{"compound": "orthorhombic InZn₂AgSr", "space_group": "Imm2", "method": "r2SCAN", "V/N [Å3/atom]": 22.7}